Computed values

Li7O2Cl3 [I4/mmm, tetragonal], P = 6 GPa | GGA-PBEsol | frequency of the lowest Γ-point optical mode (negative values denote imaginary frequencies) 112.6 cm-1 | mean high-frequency relative permittivity 3.265 | long-wavelength index of refraction (isotropic average) 1.807 | birefringence Δn (n_e − n_o) -0.004